Formula  System  Functional  Remark  Result
aqueous-phase rupture of the Ta–O linkage in TaO(OH)₂-OTaO(OH)₂, a cluster mimicking Ta₂O₅, by a pair of HF molecules  via initial addition of the incoming ligand to the metal, 1 M etchant as a preformed complex, 3 added explicit waters  r2SCAN-D4/SMD//B3LYP-D4  this method missed its lab check; includes the metal's uptake of water; the metal may hold too few waters; forms with a further bridge, which can be much lower, were left out  IM3 free energy (ΔG) measured from the separate reactants at 25 °C with a new group other than water attached to the metal before bond cleavage -146.1 kJ mol⁻¹
the aqueous cleavage of the Ta-O bond of TaO(OH)2-OTaO(OH)2 (a cluster model of Ta2O5) by H3PO4  4 further explicit waters, etchant at 1 mol/L, a path on which the metal first binds the new group  r2SCAN-D4/SMD//B3LYP-D4  this method missed its lab check; includes the metal's uptake of water; the metal may hold too few waters; forms with a further bridge, which can be much lower, were left out  IM3 free energy (ΔG) measured from the separate reactants at 25 °C with a new group other than water attached to the metal before bond cleavage -101.1 kJ mol⁻¹; ΔG(TS4) vs. separated reactants (Ta–O cleavage, 25 °C) -61.3 kJ mol⁻¹; relative free energy of the product complex (PC) at 25 °C, with the sum of the isolated reactants set to zero -91.0 kJ mol⁻¹
the aqueous cleavage of the Si-O bond of Si(NH2)2(OH)-OSiH3 (a cluster model of silicon oxynitride) by HF2⁻ with NH4⁺  3 further explicit waters, etchant at 1 mol/L, its parts already together, associative path  LC-ωPBE-D3(BJ)/SMD//B3LYP-D4  this method missed its lab check  free energy of adduct intermediate IM3 with respect to the isolated reactants at 25 °C -68.1 kJ mol⁻¹; ΔG(TS4) vs. separated reactants (Si–O cleavage, 25 °C) 24.5 kJ mol⁻¹; relative free energy of the product complex (PC) at 25 °C, with the sum of the isolated reactants set to zero 9.6 kJ mol⁻¹
cleavage of the Mo–O bond by aqueous HF₂⁻ in the MoO₂(OH)-OMoO₂OH cluster model of MoO₃  extra explicit waters: 4, etchant: 1 M, path: new group binds to the metal first  LC-ωPBE-D3(BJ)/SMD//B3LYP-D4  this method missed its lab check; includes the metal's uptake of water; the metal may hold too few waters; forms with a further bridge, which can be much lower, were left out  IM3 free energy (ΔG) measured from the separate reactants at 25 °C with a new group other than water attached to the metal before bond cleavage -32.9 kJ mol⁻¹; ΔG(TS4) vs. separated reactants (Mo–O cleavage, 25 °C) -14.3 kJ mol⁻¹; relative free energy of the product complex (PC) at 25 °C, with the sum of the isolated reactants set to zero -40.5 kJ mol⁻¹